Simulation summary

When UVC2 in Pnma is calculated with HISS, the calculated band gap is 0.0 eV.